With MEAM (force field), we obtain for Mn (Fm-3m) a B$_{0}$ of 136 GPa. In experiments on Mn (I-43m), the bulk modulus is 124 GPa (compressibility).
Calculations on trigonal Ni$_{2}$Pd (No. 164) with MEAM (force field) yield a B$_{0}$ of 187 GPa.
Calculations on monoclinic Ga$_{2}$AlP$_{3}$O$_{12}$ (No. 5) with SevenNet-0 (machine-learned potential) yield a B$_{0}$ of 33 GPa.
Calculations on trigonal CrMo$_{3}$N$_{4}$ (No. 164) with SevenNet-l3i5 (machine-learned potential) yield a B$_{0}$ of 347 GPa.
Calculations on trigonal Cu$_{3}$PtNi$_{2}$Ir$_{3}$ (No. 157) with PET-OMat-S (machine-learned potential) yield a B$_{0}$ of 217 GPa.
With PBEsol, we obtain for monoclinic NbTaY$_{2}$O$_{8}$ (No. 5) a B$_{0}$ of 160 GPa.
Calculations on hexagonal GaInSSe (No. 186) with LDA yield a B$_{0}$ of 33 GPa.
Calculations on In4AlGaN6 (Cm) with GFN1-xTB (tight binding) yield a B$_{0}$ of 84 GPa.